Calculated properties

GaPt₂CaSr (space group Imm2, No. 44) by PET-MAD-S 1.6 (machine-learned potential) (remark: without LO-TO splitting) => top zone-centre optical mode 205 cm⁻¹
YCdCsF₆ (space group P312, No. 149) by AM05 (remark: doubtful: it includes the strain energy of another functional's geometry) => formation energy per atom -3.12 eV per atom
CdLaZnIn2 (space group I-4m2) by r²SCAN => computed bandgap 0.00 eV
Cd₃SeTe₂ (space group Pmm2, No. 25) by r²SCAN => density 5.629 g/cm3, average distance from each atom to its closest neighbor 2.739 Å, unit cell dimension a 4.543 Å, b 13.64 Å, lattice parameter c 6.394 Å, average distance from the Cd site to its 4 nearest neighbors 2.780 Å
Ti2InN (space group R-3m), on the lattice of Hf2InN by rev-vdW-DF2 => computed bandgap 0.00 eV [measured: unstrained Ti2InN (Cr2AlC type, P63/mmc): band gap 0 eV (a metal, no gap)]
Al₃P₂Sb (space group Cm, No. 8), in the unit cell of Ga₃P₂Sb by PBEsol => computed E_g^dir 0.732 eV
CuGaTe2 (space group P-4m2) by HSE06 => computed E_g^dir 0.724 eV [measured: CuGaTe2 (chalcopyrite, I-42d): band gap 1.24 eV (direct)]
YInGa2N4 (space group I-4), -1.2% biaxial strain in the (001) plane by r²SCAN (remark: without LO-TO splitting) => top zone-centre optical mode 642 cm⁻¹
HgCoC₄N₄Se₃S (space group P1, No. 1) by PBEsol => wavenumber of the lowest-lying optical phonon at the Brillouin zone centre (negative if imaginary) 35.93 cm⁻¹
Al₂PtNb (space group P4/mmm, No. 123) by LDA => DOS within ~0.2 eV of E_F 0.473 states/eV per atom, mean Fermi velocity ⟨v_F⟩ 4.210 10⁵ m/s
PtIrScZn (space group F4̄3m, No. 216) by PBEsol => wavenumber of the lowest-lying optical phonon at the Brillouin zone centre (negative if imaginary) 127.7 cm⁻¹, electron-phonon coupling parameter 0.131, electron MFP at room temperature 24.31 nm
MoSbBi (space group I4/mmm, No. 139) by r2SCAN+D3(BJ) => DOS within ~0.2 eV of E_F 0.501 states/eV per atom
Sn₈AuAg (space group C222, No. 21), +2% (100) biaxial strain by r2SCAN+SOC => mean atomic volume 26.1 Å^3/atom
Al₅InN₄As₂ (space group R3, No. 146), +1.6% (0001) biaxial strain by PBE0 => computed bandgap 2.21 eV
W2ZrMoS8 (space group P3m1) by GFN1-xTB (tight binding) (remark: doubtful: it relaxed to a cell whose proportions differ from the given one's by over 8%) => mean atomic volume 18.2 Å^3/atom
CdHg₄Se₂Te₃ (space group Imm2, No. 44), +0.5% (010) biaxial strain by Stillinger-Weber (force field) (remark: without LO-TO splitting) => top zone-centre optical mode 228 cm⁻¹